Calculated properties

Sc3Ru2PtGa3 (P-62m) by DFT-r2SCAN -> states at Fermi level with spin-orbit coupling 0.61 per eV per atom
CrRb2Br6 (Fm-3m) by r2SCAN+U+rVV10 -> magnetic moment 0.00 μB per atom
ZrScTe3 (C2/m) by r2SCAN+rVV10 -> interband ε2 (0.5 eV) 12, interband ε2 (0.75 eV) 6.2, interband ε2 (1 eV) 6.4, interband ε2 (1.25 eV) 5.6, interband ε2 (1.5 eV) 7.1, interband ε2 (2 eV) 12
Ta3CSb (Cmcm) by DFT-r2SCAN -> shear modulus 76.7 GPa, Young's modulus 202 GPa, Poisson ratio 0.31, density 13.9 g/cm³, hydrostatic bulk modulus 168 GPa, universal anisotropy index 1.0
Cu2Pd3Sc (Cmmm) by DFT-r2SCAN -> absorption of a small sphere in water (400 to 700 nm) 17 μm²/μm³, absorption of a small sphere in water (700 to 1350 nm) 5.1 μm²/μm³
In4ScCl7 (C2/m) by r2SCAN+rVV10 -> distance to the next valence band 0.68 eV
PdRh2Ni7 (P-1) by DFT-r2SCAN -> nearest neighbours (Ni–Rh) 2.47 Å, nearest neighbours (Ni–Ni) 2.48 Å, nearest neighbours (Ni–Pd) 2.57 Å
Ni2MgY2 (P4/mbm) by DFT-r2SCAN -> elastic constant (C11) 99.5 GPa, elastic constant (C12) 60.0 GPa, elastic constant (C13) 61.9 GPa, elastic constant (C33) 97.0 GPa, elastic constant (C44) 37.0 GPa, elastic constant (C66) 39.7 GPa